DFT results

At the r2SCAN on r2SCAN+rVV10 geometries level, reacted SiH2 (turned into H3OSi (with OH from the slab, on Si)) on (101)-oriented α-cristobalite SiO₂ with a single-silanol surface concentration of 4.9 × 10¹⁴ cm⁻² (coverage 0.61 × 10¹⁴ cm⁻²) (remark: other products may be lower) shows an adsorbate-induced vacuum level shift relative to the adsorbate-free surface of -0.03 eV.